We ran r2SCAN on interstitial oxygen in amorphous indium gallium zinc oxide (In:Ga:Zn = 3:1:2) (remark: a learned potential made the glass; not checked against measurements, and a related check on crystals missed) and found that its site-to-site standard deviation of the charge transition level ε(0/-2) relative to the VBM is 0.11 eV. We ran HISS on interstitial O in a-InGaZnO$_{4}$ cooled at a rate of 270 K ps⁻¹ (remark: a learned potential made the glass; not checked against measurements, and a related check on crystals missed) and found that its site-to-site standard deviation of the charge transition level ε(0/-2) relative to the VBM is 0.27 eV.